ωB97M-V//r2SCAN+rVV10 gives amorphous Al2O3 bearing 7.2 OH per nm², with adsorbed AlCl3 (molecularly adsorbed at 0.90 per nm²) (remark: not checked against measurements; one small patch, and a learned potential made the glass; the surface is metastable, as it has a lower form; a bond of the surface opens) an adsorption energy (against half a free Al2Cl6 molecule) of -2.12 eV. r2SCAN+rVV10 gives the ligand transfer F* + BCl3 → Cl* + BFCl2, which hands Cl to a top Al atom (originally bonded to 6 F; already with 2 Cl in place of as many F) on sixfold-coordinated site on the α-AlF3 (01-12) surface (lateral cell area of 1.92 nm²) a zero-point correction to the activation barrier (from the adsorbed state) of -0.01 eV, a zero-point correction to the transition-state energy (relative to the separated reactants) of 0.01 eV and a zero-point correction to the adsorption energy before reaction of 0.02 eV. B2GP-PLYP-D3(BJ)//ωB97X-D3(BJ) predicts that the gas-phase dissociation HfOF → HfO + F (remark: not checked against measurements) has a bond dissociation energy at 0 K of 5.78 eV. transition-state theory on optB88-vdW//r2SCAN+rVV10 predicts that the reaction O-H* + Zr(NMe2)4 → O-Zr(NMe2)3* + HNMe2 (Zr(NMe2)4 = tetrakis(dimethylamido)zirconium) at a full inhibitor layer of bis(dimethylamino)dimethylsilane (bound by SiMe2(NMe2)2 + H* → SiC4H12N* + C2H7N; 2.3 per nm²) on hydroxylated ZrO2(-111) in the monoclinic phase, with 4.5 bridging OH/nm² (surface cell area 1.33 nm², p = 10 Pa) (remark: not checked against measurements; from a constrained structure, not a true saddle; the reference layer relaxed to a lower form; with estimated vibrations) has a log10 of the rate constant of the reaction from the adsorbed state in s⁻¹ (250 °C) of -43.9. rev-vdW-DF2 gives the reaction SiHCl* → SiH* + Cl* on Si-terminated ZrSi2(021) (axes c < a < b) (remark: this method missed its lab check) an activation barrier from the adsorbed reactant of 0.34 eV. transition-state theory on r2SCAN+rVV10 predicts that (cyclopentadienyl)tris(dimethylamido)hafnium adsorbed on a full inhibitor layer of trimethylamine (bound by NMe3 → C3H8N* + ½ H2; 3.4 per nm²), less one molecule per cell, on clean W(110) surface (surface cell area 1.48 nm², p = 10 Pa) (remark: not checked against measurements; with estimated vibrations) has a log10 of the equilibrium fractional coverage by the intact molecule, ignoring reactions (250 °C) of -5.8. r2SCAN ΔSCF gives a Ga atom (neighbours O at 1.84, 1.95, 1.96 and 1.98 Å; H at 1.76 Å; nearest metal In at 2.95 Å; 1.76 Å from the defect) at an O vacancy holding one H (charge +1; as H on metal; the missing O was bonded to 1 In and 2 Ga; nearest metals Ga at 2.1 Å, In at 2.3 Å, Ga at 2.7 Å, Ga at 3.3 Å and In at 3.5 Å) in amorphous In-Ga oxide (In:Ga = 3:1) (remark: not checked against measurements; a learned potential made the glass; without the cell's charged background, about 0.2 eV higher per unit of positive charge) a core-level Ga 2p binding-energy shift (relative to its element's mean in the defect-free film) of 0.27 eV. r2SCAN with half a core hole predicts that an O atom (of a hydroxyl; neighbours Zn at 1.97 Å (which has 5 O), In at 2.13 Å (6 O); H at 0.984 Å; 0.98 Å from the defect) at interstitial H (charge +1; as a hydroxyl; nearest metals Zn at 2.3 Å, In at 2.6 Å, Ga at 2.6 Å, Zn at 2.7 Å and In at 3.0 Å) in a-InGaZnO4 model prepared by cooling at 270 K/ps (remark: such values missed their lab check; a learned potential made the glass) has a shift of the onset of the O K-edge absorption (relative to the same atom without the defect) of 1.48 eV and a shift of the centroid of the O K-edge absorption (relative to the same atom without the defect) of 1.48 eV. r2SCAN with half a core hole gives an O atom (neighbours In at 2.10 Å (which has 5 O), In at 2.12 Å (5 O), In at 2.12 Å (5 O), In at 2.52 Å (6 O); 2.74 Å from the defect) at an O vacancy (charge +2; the missing O was bonded to 3 In and 1 Zn; nearest metals In at 2.3 Å, In at 2.4 Å, In at 2.4 Å, Zn at 2.7 Å and Ga at 3.6 Å) in amorphous InGaZnO_x (In/Ga/Zn molar ratio 4/1/1) (remark: such values missed their lab check; a learned potential made the glass; includes a lasting rearrangement of the glass) a shift of the onset of the O K-edge absorption (relative to the same atom without the defect) of -0.36 eV and a shift of the centroid of the O K-edge absorption (relative to the same atom without the defect) of -0.05 eV. RPBE//rev-vdW-DF2 predicts that the reaction Al(CH3)3* → Al(CH3)2* + CH3* on Al/Ni-terminated NiAl(110) precovered with 7.5 CH3 per nm² (simulation cell of 0.94 nm² in the surface plane) (remark: the barrier may be too high, as the path starts above the reactants' lowest state; the saddle has no imaginary mode on a rigid slab; it binds differently on the clean surface) has an energy of the transition state less that on the clean surface, both relative to the gas of 2.12 eV. HSE06 ΔSCF on r2SCAN+rVV10 geometries predicts that a C atom (in C2F3O2; bonded to 3 F and C) of reacted CF3COOH (split into C2F3O2 (on Hf) and H (on O)) on amorphous HfO2 with 6.7 OH per nm² (coverage 0.84 per nm²) (remark: its lab check passed, but had no case like this; one small patch, and a learned potential made the glass; other products may be lower) has a core-level C 1s binding energy (from the vacuum level of the adsorbate-free surface, calibrated to one measured line) of 297.65 eV. RPBE on rescaled r2SCAN geometries gives an isolated 0.73 nm thick (110) slab of gold (Au) in Fm-3m, No. 225 (conduction along [001] at 300 K, 5 atomic planes thick) (remark: not checked against measurements) a ballistic conductance per width of 6.96 G₀/nm, a ballistic conductance per cross-sectional area of 0.727 ×10¹⁵ S/m², a ratio to the bulk's ballistic conductance per area of 0.866 and a ratio to the bulk's conductivity (at the same constant relaxation time) of 0.724. r²SCAN predicts that an O atom (bonded to 2 In, 1 Ga and 1 Zn; 3.42 Å from the defect) at an O vacancy holding one H (charge +1; as H on metal; the missing O was bonded to 1 In and 3 Zn; nearest metals Zn at 2.0 Å, Zn at 2.1 Å, Zn at 2.4 Å, In at 2.5 Å and In at 3.0 Å) in amorphous In-Ga-Zn oxide (In:Ga:Zn = 3:1:1) (remark: not checked against measurements; a learned potential made the glass; without the cell's charged background, about 0.2 eV higher per unit of positive charge; with the core hole its sign may differ) has an initial-state O 1s binding-energy shift (relative to its element's mean in the defect-free film) of -0.13 eV and an initial-state O 1s binding-energy shift (relative to the same atom without the defect) of -0.07 eV. HSE06 ΔSCF on r2SCAN+rVV10 geometries predicts that a surface Si atom (bonded to 3 Si, and to Ga of the adsorbate; 0.1 Å below the adsorbate-free surface's top heavy atom) beside reacted GaCl3 (split into Ga (on Si) and 3 × Cl (on Si)) on clean Si(100)-p(2×2) with buckled dimers (adsorbed at a surface density of 0.85 × 10¹⁴ per cm²) (remark: its lab check passed, but had no case like this; other products may be lower) has a core-level Si 2p3/2 binding energy (from the vacuum level of the adsorbate-free surface, calibrated to one measured line) of 103.84 eV and a core-level Si 2p3/2 binding-energy shift (relative to the substrate's own line) of -0.45 eV. HSE06 gives Al on Bi's site in rhombohedral Bi2Te3 in R-3m (remark: a further charge may be stable; this method missed its lab check) an only stable charge of 0.00 e. transition-state theory on optB88-vdW//r2SCAN+rVV10 predicts that the reaction MoCl5 → MoCl4* + Cl* at a full inhibitor layer of butyltrihydroxysilane (bound by Si(nBu)(OH)3 → SiC4H11O3* + ½ H2; 5.6 per nm²) on clean TiN(100) (surface cell area 1.78 nm², p = 10 Pa) (remark: not checked against measurements; a surface atom is drawn up, over an unknown barrier; from a constrained structure, not a true saddle; its electronic state is in doubt; the adsorbed precursor is ionized, so this holds only at about one per cell; with estimated vibrations) has a Arrhenius activation energy of the reaction from the adsorbed state (400 °C) of 5.47 eV and a log10 of the rate constant of the reaction from the adsorbed state in s⁻¹ (400 °C) of -30.1.